Q: What does r²SCAN with spin–orbit coupling give for electrons in the conduction band of Sr2Cu2O5 in Pbam (remark: The undoped crystal's own electrons and holes change the coefficient by 10 μV/K or more up to 10²¹ per cm³ at 300 K, up to 10²¹ at 600 K and up to 10²¹ at 900 K, and the second set's often at heavier doping and lower temperature too. Those values hang on the overlap, and on giving electrons and holes the same relaxation time. r2SCAN can close a real gap. HSE06 gives these bands a gap of 0.29 eV)?
A: The maximum S²σ/τ at 300 K is 3.1 ×10¹⁰ W/(m K² s), the maximum S²σ/τ at 600 K is 7.2 ×10¹⁰ W/(m K² s) and the maximum S²σ/τ at 900 K is 10 ×10¹⁰ W/(m K² s).

Q: What does r²SCAN with spin–orbit coupling give for electrons in Sr3Hf2O7 in Ccce?
A: The maximum S²σ/τ at 300 K is 11 ×10¹⁰ W/(m K² s), the maximum S²σ/τ at 600 K is 34 ×10¹⁰ W/(m K² s) and the maximum S²σ/τ at 900 K is 62 ×10¹⁰ W/(m K² s).

Q: What does r²SCAN with spin–orbit coupling give for mobile holes (h⁺) in ZrZn in Pm-3m (remark: The undoped crystal's own electrons and holes change the coefficient by 10 μV/K or more up to 10²¹ per cm³ at 300 K, up to 10²¹ at 600 K and up to 10²¹ at 900 K, and the second set's often at heavier doping and lower temperature too. Those values hang on the overlap, and on giving electrons and holes the same relaxation time. HSE06 gives these bands no gap)?
A: The maximum S²σ/τ at 300 K is 14 ×10¹⁰ W/(m K² s), the maximum S²σ/τ at 600 K is 29 ×10¹⁰ W/(m K² s) and the maximum S²σ/τ at 900 K is 23 ×10¹⁰ W/(m K² s).

Q: What does HSE06 with spin–orbit coupling give for electrons in the conduction band of La2O2(CO3) in C2/c?
A: The maximum S²σ/τ at 300 K is 10 ×10¹⁰ W/(m K² s), the maximum S²σ/τ at 600 K is 23 ×10¹⁰ W/(m K² s) and the maximum S²σ/τ at 900 K is 32 ×10¹⁰ W/(m K² s).

Q: What does r²SCAN with spin–orbit coupling give for electrons in the conduction band of Sr2NbN3 in C2/c?
A: The maximum S²σ/τ at 300 K is 18 ×10¹⁰ W/(m K² s), the maximum S²σ/τ at 600 K is 26 ×10¹⁰ W/(m K² s) and the maximum S²σ/τ at 900 K is 32 ×10¹⁰ W/(m K² s).

Q: What does HSE06 with spin–orbit coupling give for holes in Ag3TaTe4 in P-43m?
A: The maximum S²σ/τ at 300 K for abs(S) ≥ 100 μV/K is 6.4 ×10¹⁰ W/(m K² s).

Task: estimate the HSE06 with spin–orbit coupling result for electrons in the conduction band of SrNbO2N in Ima2.
Answer: maximum S²σ/τ at 300 K for abs(S) ≥ 100 μV/K 3.2 ×10¹⁰ W/(m K² s) and maximum S²σ/τ at 600 K for abs(S) ≥ 100 μV/K 16 ×10¹⁰ W/(m K² s)

Q: What does HSE06 with spin–orbit coupling give for electrons in the conduction band of Cu2HgSiS4 in Pmn21?
A: The maximum S²σ/τ at 600 K for abs(S) ≥ 100 μV/K is 5.5 ×10¹⁰ W/(m K² s) and the maximum S²σ/τ at 900 K for abs(S) ≥ 100 μV/K is 12 ×10¹⁰ W/(m K² s).

Task: estimate the r²SCAN with spin–orbit coupling result for holes in Pb2TeO5 in C2/c.
Answer: maximum S²σ/τ at 300 K 17 ×10¹⁰ W/(m K² s), maximum S²σ/τ at 600 K 35 ×10¹⁰ W/(m K² s) and maximum S²σ/τ at 900 K 42 ×10¹⁰ W/(m K² s)

Q: What does HSE06 with spin–orbit coupling give for electrons in the conduction band of Rb2H7P3O9 in P-1?
A: The maximum S²σ/τ at 300 K is 5.5 ×10¹⁰ W/(m K² s), the maximum S²σ/τ at 600 K is 8.6 ×10¹⁰ W/(m K² s) and the maximum S²σ/τ at 900 K is 8.9 ×10¹⁰ W/(m K² s).

Task: estimate the r²SCAN with spin–orbit coupling result for electrons in Al5P3S3 in Pmm2.
Answer: maximum S²σ/τ at 300 K for abs(S) ≥ 100 μV/K 7.1 ×10¹⁰ W/(m K² s)

Q: What does r²SCAN with spin–orbit coupling give for electrons in Cu2Ga2Te3S in C2 (remark: The undoped crystal's own electrons and holes change the coefficient by 10 μV/K or more up to 10¹⁸ per cm³ at 900 K, and the second set's often at heavier doping and lower temperature too. Those values hang on the gap, and on giving electrons and holes the same relaxation time. r2SCAN usually makes a gap too narrow. HSE06 gives these bands a gap of 1.36 eV)?
A: The maximum S²σ/τ at 300 K is 7.5 ×10¹⁰ W/(m K² s), the maximum S²σ/τ at 600 K is 25 ×10¹⁰ W/(m K² s) and the maximum S²σ/τ at 900 K is 44 ×10¹⁰ W/(m K² s).

Q: What does HSE06 with spin–orbit coupling give for mobile holes (h⁺) in stannite Cu2ZnSiTe4 in I-42m?
A: The maximum S²σ/τ at 300 K is 5.1 ×10¹⁰ W/(m K² s), the maximum S²σ/τ at 600 K is 17 ×10¹⁰ W/(m K² s) and the maximum S²σ/τ at 900 K is 37 ×10¹⁰ W/(m K² s).

Task: estimate the r²SCAN with spin–orbit coupling result for electrons in IrGa3 in P42/mnm (remark: The undoped crystal's own electrons and holes change the coefficient by 10 μV/K or more up to 10¹⁹ per cm³ at 300 K, up to 10²⁰ at 600 K and up to 10²⁰ at 900 K, and the second set's often at heavier doping and lower temperature too. Those values, of which some even have their sign reversed, hang on the gap, and on giving electrons and holes the same relaxation time. HSE06 gives these bands no gap).
Answer: maximum S²σ/τ at 300 K 9.2 ×10¹⁰ W/(m K² s), maximum S²σ/τ at 600 K 30 ×10¹⁰ W/(m K² s) and maximum S²σ/τ at 900 K 54 ×10¹⁰ W/(m K² s)

Q: What does HSE06 with spin–orbit coupling give for mobile holes (h⁺) in Sr3B2S6 in C2/c?
A: The maximum S²σ/τ at 300 K is 14 ×10¹⁰ W/(m K² s), the maximum S²σ/τ at 600 K is 23 ×10¹⁰ W/(m K² s) and the maximum S²σ/τ at 900 K is 31 ×10¹⁰ W/(m K² s).

Task: estimate the r²SCAN with spin–orbit coupling result for mobile holes (h⁺) in YSiF7 in P21 (remark: The holes are so heavy that they may hop rather than move in bands, which the calculation assumes).
Answer: maximum S²σ/τ at 300 K 3.4 ×10¹⁰ W/(m K² s), maximum S²σ/τ at 600 K 5.0 ×10¹⁰ W/(m K² s) and maximum S²σ/τ at 900 K 6.7 ×10¹⁰ W/(m K² s)

Q: What does r²SCAN with spin–orbit coupling give for mobile holes (h⁺) in Ba2Cu2TeSF2 in P4mm?
A: The maximum S²σ/τ at 300 K for abs(S) ≥ 100 μV/K is 5.7 ×10¹⁰ W/(m K² s).

Q: What does r²SCAN with spin–orbit coupling give for electrons in the conduction band of LiSbS2 in C2/c (remark: The undoped crystal's own electrons and holes change the coefficient by 10 μV/K or more up to 10¹⁸ per cm³ at 600 K and up to 10¹⁹ at 900 K, and the second set's often at heavier doping and lower temperature too. Those values hang on the gap, and on giving electrons and holes the same relaxation time. r2SCAN usually makes a gap too narrow. HSE06 gives these bands a gap of 0.92 eV)?
A: The maximum S²σ/τ at 300 K is 20 ×10¹⁰ W/(m K² s), the maximum S²σ/τ at 600 K is 55 ×10¹⁰ W/(m K² s) and the maximum S²σ/τ at 900 K is 94 ×10¹⁰ W/(m K² s).

Task: estimate the r²SCAN with spin–orbit coupling result for electrons in In2Ga3As3S3 in Pmm2.
Answer: maximum S²σ/τ at 300 K for abs(S) ≥ 100 μV/K 1.4 ×10¹⁰ W/(m K² s), maximum S²σ/τ at 600 K for abs(S) ≥ 100 μV/K 3.9 ×10¹⁰ W/(m K² s) and maximum S²σ/τ at 900 K for abs(S) ≥ 100 μV/K 14 ×10¹⁰ W/(m K² s)

Task: estimate the HSE06 with spin–orbit coupling result for mobile holes (h⁺) in Hg2SO4 in P2/c.
Answer: maximum S²σ/τ at 300 K 3.3 ×10¹⁰ W/(m K² s), maximum S²σ/τ at 600 K 8.9 ×10¹⁰ W/(m K² s) and maximum S²σ/τ at 900 K 15 ×10¹⁰ W/(m K² s)

Q: What does r²SCAN with spin–orbit coupling give for mobile holes (h⁺) in Mg2SnF6 in P-31m?
A: The maximum S²σ/τ at 300 K is 12 ×10¹⁰ W/(m K² s), the maximum S²σ/τ at 600 K is 31 ×10¹⁰ W/(m K² s) and the maximum S²σ/τ at 900 K is 42 ×10¹⁰ W/(m K² s).

Task: estimate the r²SCAN with spin–orbit coupling result for electrons in Sr6CaHf(BO3)6 in R-3.
Answer: maximum S²σ/τ at 300 K 3.1 ×10¹⁰ W/(m K² s), maximum S²σ/τ at 600 K 5.2 ×10¹⁰ W/(m K² s) and maximum S²σ/τ at 900 K 5.3 ×10¹⁰ W/(m K² s)

Task: estimate the r²SCAN with spin–orbit coupling result for mobile holes (h⁺) in irarsite (IrAsS) in P213.
Answer: maximum S²σ/τ at 300 K for abs(S) ≥ 100 μV/K 19 ×10¹⁰ W/(m K² s)

Task: estimate the HSE06 with spin–orbit coupling result for mobile holes (h⁺) in AgAlTeSe in Cc.
Answer: maximum S²σ/τ at 300 K 13 ×10¹⁰ W/(m K² s), maximum S²σ/τ at 600 K 27 ×10¹⁰ W/(m K² s) and maximum S²σ/τ at 900 K 35 ×10¹⁰ W/(m K² s)